Calculated properties

| crystal | space group | case | theory | remark | theoretical energy band gap [eV] | experimental value |
|---|---|---|---|---|---|---|
| orthorhombic Ca2 In1 | No. 62 | +2% biaxial strain parallel to (001), zero out-of-plane strain | GGA-PBEsol | - | 0.00 | - |
| monoclinic ordered Sn0.25Ge0.75S0.5Se0.5 | No. 6 | - | HSE06@PBE | - | 1.20 | - |
| monoclinic Ga3 Se5 Te1 Tl3 | No. 8 | - | HSEsol | - | 0.45 | - |
| tetragonal ordered Cd0.5Hg0.5BrI | No. 115 | +1% [110] uniaxial strain | B3LYP | - | 2.45 | - |
| K2NaGaP2 | Ibam | -1.5% uniaxial strain along [010] | revPBE | - | 1.51 | - |
| InS | - | sheet, +0.8% uniaxial strain in its plane, at right angles to a shortest lattice vector | GGA-PBE | - | 1.65 | - |
| cubic Cl6 Cs1 K1 Sn1 | No. 216 | -2.4% axial strain along [001] at fixed cross-section | rev-vdW-DF2 | - | 1.95 | - |
| monoclinic Co1 Ni1 Pt2 Si4 | No. 6 | keeping the Pt2PdNiSi4 lattice | GGA-PBEsol | - | 0.00 | - |
| trigonal Cd1 Se4 Y2 | No. 156 | at 1.5 GPa | revPBE | - | 0.58 | - |
| orthorhombic ordered Hf0.5Ti0.5O2 | No. 59 | - | LAK | - | 2.85 | Hf0.5Ti0.5O2 (orthorhombic, Pbcn): optical gap = 3.42 eV (film, annealed, indirect allowed transition, XPS Hf:Ti 0.38:0.62, optical absorption) |
| Pb2ZrTiO6 | Pmm2 | - | PBE+U | - | 2.39 | - |
| orthorhombic ordered Sn0.125Si0.875 | No. 25 | at 2 GPa | GGA-PBEsol | doubtful: the gap is so narrow that the bands may be crossed or inverted | 0.13 | - |